Simulation summary

1. Ca2TeCl2 in P-3m1: r²SCAN+D3(BJ) unit-cell parameter a 4.499 Å, unit cell dimension c 7.882 Å, D_calc 3.349 g/cm³, ⟨dNN⟩ 2.882 Å
2. Mn4NO in I4_1md, #109: PBEsol (remark: not the ground state) magnetic moment per atom 1.37 μ_B/atom